DFT results

* β-BMo in Cmcm, (100) facet, 7.8 Å slab: vdW-DF3-opt2 (remark: doubtful: it includes the strain energy of another functional's geometry) surface energy σ 4.08 J m-2
* cadmium antimonide CdSb<sub>2</sub> in P-3m1, (0001) facet, 5.5 Å slab: HSE06 (remark: doubtful: it includes the strain energy of another functional's geometry) surface energy σ 0.87 J m-2
* iridium indium oxide IrInO<sub>4</sub> in P2/c, (001) facet, 5.3 Å slab: SCAN+rVV10 (remark: doubtful: it includes the strain energy of another functional's geometry) surface energy σ 1.48 J m-2
* Mn-Pd-Ga compound MnPd<sub>3</sub>Ga<sub>2</sub> in P4/mmm, (110) facet, 6.6 Å slab: GGA-PBEsol surface energy σ 1.12 J m-2